* TiNb2CN2 in P-3m1, (10-10) surface, 8.1 Å film: PBE E_vac − EF 3.97 eV